Computed values

| Compound | Space group | Case | Method | Remark | ¹⁷O isotropic hyperfine coupling constant [MHz] | Axial component of the ¹⁷O hyperfine tensor, (A∥ − A$_{iso}$)/2 [MHz] |
|---|---|---|---|---|---|---|
| monoclinic HfO2 | P21/c | Sc on Hf's site next to interstitial Li, charge +1, spin 1/2, about C1 symmetry, nucleus: O with 3 Hf at 2.03 to 2.18 Å, 2.79 Å from the atom with the most spin | r2SCAN on HSE06 geometries | in a test radical the isotropic part was over 25% off the all-electron value | -9.03 | -8.64 |
| α-Al$_{2}$O$_{3}$ | R-3c, #167 | complex of germanium replacing aluminum and zinc replacing aluminum (GeAl–ZnAl), charge -1, spin 1/2, about C3 symmetry, nucleus: O with 4 Al at 1.83 to 2.00 Å, 4.24 Å from the atom with the most spin, mean of 3 alike | r2SCAN on HSE06 geometries | this charge is never the stable one; in a test radical the isotropic part was over 25% off the all-electron value | -7.11 | -0.85 |